We ran r2SCAN on Lu3ScHfN4 (lutetium scandium hafnium nitride) (Cm, #8) and found that its lattice constant a is 10.37 Å, its lattice constant b is 4.703 Å, its lattice constant c is 7.322 Å, its density is 10.52 g/cm³, its mean distance to the nearest neighbour is 2.227 Å and its β of the conventional cell is 134.7 °. We ran r2SCAN on ThSi2-type Si2Y (I41/amd, #141) and found that its lattice constant a is 3.977 Å, its lattice constant c is 14.55 Å, its density is 4.186 g/cm³, its mean distance to the nearest neighbour is 2.582 Å and its shortest distance from Y to another atom is 3.057 Å. Measurements on it find a = 4.04, c = 13.42 Å (alpha-ThSi2 type) and a density of 4.39 g/cm³ (tetragonal, theoretical density).